Calculated properties

Formula & Functional & Shortest Cu-C distance to the leaving group in the reactant geometry [Å] & max. Cu-C bond length, leaving ligand in reactant [Å] & Total Wiberg-Mayer bond order to the leaving ligand & Bader fragment charge of the leaving ligand before dissociation [e] & Electronic dissociation energy to frozen fragments [kJ mol⁻¹] \\
\hline
gas-phase reaction Cu(iPrCp)2 → Cu(iPrCp) + iPrCp & PBE0-D3(BJ) & 2.035 & 3.056 & 0.77 & -0.27 & 257 \\